Calculated properties

[DFT (PBE)] Sr2VNbO6 (P4/mmm, #123), -0.75% biaxial strain in the (001) plane: DOS within ~0.2 eV of E_F = 0.292 states/eV per atom, spin polarisation of the electronic states near the Fermi level = 53.21 %, maximum site-projected spin moment = 1.231 μ_B, energy difference ΔE with respect to the unstrained lattice = 1.553 meV atom⁻¹, average in-plane stress (σ_xx + σ_yy)/2 (tensile > 0) = -2.402 GPa
[DFT (PBE)] La2FeCoSi2 (P-4m2), -2.25% biaxial strain in the (001) plane, other dimensions held (remark: doubtful: the average over energy may be far from the value at the Fermi level itself, and can even change the other way): DOS within ~0.2 eV of E_F = 0.467 states/eV per atom
[DFT (PBEsol)] Fe3In2 (R-3m), -0.5% biaxial strain in the (0001) plane: DOS within ~0.2 eV of E_F = 0.863 states/eV per atom, spin polarisation of the electronic states near the Fermi level = -47.31 %, maximum site-projected spin moment = 2.021 μ_B, energy difference ΔE with respect to the unstrained lattice = 0.706 meV atom⁻¹, average in-plane stress (σ_xx + σ_yy)/2 (tensile > 0) = -1.399 GPa
[MS2] MoHfCN (R3m, #160): DOS within ~0.2 eV of E_F = 0.364 states/eV per atom, Fermi velocity averaged over the Fermi surface = 5.411 10⁵ m/s
[r2SCAN meta-GGA] HfNb3N4 (Imm2, #44), +1% biaxial strain in the (100) plane: DOS within ~0.2 eV of E_F = 0.342 states/eV per atom, energy difference ΔE with respect to the unstrained lattice = 4.262 meV atom⁻¹, average in-plane stress (σ_xx + σ_yy)/2 (tensile > 0) = 6.354 GPa
[DFT (PBEsol)] Eu2STe (P4/mmm, #123) (remark: doubtful): DOS within ~0.2 eV of E_F = 0.776 states/eV per atom, spin polarisation of the electronic states near the Fermi level = 82.17 %
[DFT (PBE)] AlBSb2 (C2/m, #12): DOS within ~0.2 eV of E_F = 0.118 states/eV per atom
[optB88-vdW] rock-salt HfN (Fm-3m, #225): DOS within ~0.2 eV of E_F = 0.313 states/eV per atom, Fermi velocity averaged over the Fermi surface = 10.64 10⁵ m/s
[DFT (PBE)] HfNbO4 (R-3m, #166): DOS within ~0.2 eV of E_F = 1.006 states/eV per atom
[rev-vdW-DF2] CuGaO2 (Cmc21, #36), +1.5% biaxial strain in the (001) plane, other dimensions held: DOS within ~0.2 eV of E_F = 0.418 states/eV per atom, energy difference ΔE with respect to the unstrained lattice = 3.718 meV atom⁻¹, average in-plane stress (σ_xx + σ_yy)/2 (tensile > 0) = 3.344 GPa
[DFT (PBEsol)] LaGa2 (P6/mmm, #191), +1% biaxial strain in the (0001) plane: DOS within ~0.2 eV of E_F = 0.553 states/eV per atom, Fermi velocity averaged over the Fermi surface = 4.626 10⁵ m/s, energy difference ΔE with respect to the unstrained lattice = 2.457 meV atom⁻¹, average in-plane stress (σ_xx + σ_yy)/2 (tensile > 0) = 1.721 GPa
[r2SCAN meta-GGA] rutile TaO2 (P42/mnm), -0.5% biaxial strain in the (001) plane: DOS within ~0.2 eV of E_F = 0.362 states/eV per atom, energy difference ΔE with respect to the unstrained lattice = 1.173 meV atom⁻¹, average in-plane stress (σ_xx + σ_yy)/2 (tensile > 0) = -2.553 GPa